{"compound": "cubic titanium trialuminide", "system": "tin incorporated on the titanium sublattice, 1 in 8", "method": "DFT-r2SCAN", "substitutional energy [eV]": 3.6}
{"compound": "ordered PdIn₀.₇₅Al₀.₂₅", "space_group": "R3, No. 146", "system": "neutral interstitial nitrogen atom, 32-atom cell", "method": "HISS", "remark": "doubtful", "N(E) within ~0.4 eV of EF [states/eV per atom]": 0.196}
{"compound": "FeCo2Al8", "space_group": "Immm", "method": "MACE-MPA-0 (machine-learned potential)", "remark": "not the ground state", "E_f [eV/atom]": -0.3}
{"compound": "NiY₂Ge₂", "space_group": "C2/m, No. 12", "method": "DFT-PBEsol", "calculated density [g/cm^3]": 6.610, "mean nearest-neighbour distance [Å]": 2.610, "lattice parameter along the a axis [Å]": 10.30, "b lattice parameter [Å]": 4.171, "length of lattice vector c [Å]": 10.10, "lattice parameter β (conventional cell) [deg]": 117.9}
{"compound": "Sr2LaRh", "space_group": "R3m", "system": "(11-20) surface, 10.4 Å film", "method": "DFT-r2SCAN", "specific surface energy [J/m^2]": 0.5}
{"compound": "BaMgAuZn", "space_group": "R3m", "system": "(11-20) surface, 7.0 Å film", "method": "DFT-r2SCAN", "workfunction [eV]": 3.0}
{"compound": "2H-niobium diselenide", "system": "sulfur incorporated on the selenium sublattice, 1 in 16", "method": "DFT-r2SCAN", "remark": "doubtful: the cells may differ in a second way, such as a distortion that only some of them made, so their differences needn't come from the stated change", "N(E) within ~0.4 eV of EF [states/eV per atom]": 0.647}
{"compound": "BeHg2Te3", "space_group": "P3m1", "system": "neutral Hg vacancy (site 1 of 4), 36-atom cell", "method": "r²SCAN0", "remark": "doubtful", "theoretical largest Eg near the Fermi energy [eV]": 0.765, "net magnetic moment of the simulation cell (spin only) [μB]": 0.000}